1. O4 Sc1 V1 (space group P2/c): r²SCAN minimum distance from V to any other atom 1.716 Å